DFT results

compound, symmetry, method, result
Sr₂HfNbSe₆, "P4/mmm, no. 123", optB88-vdW, density of states within about 0.2 eV of the Fermi level 0.301 states/eV per atom
W₃VS₆Se₂, "P3m1, no. 156", r2SCAN, density of states within about 0.4 eV of the Fermi level 0.105 states/eV per atom; spin polarisation near the Fermi level -33.88 %; largest spin moment on one atom 0.950 μB